First-principles data

PET-MAD-S 1.6 (machine-learned potential) gives AgAuBr6 (R-3, rhombohedral) an atomic volume of 28.8 A^3/atom.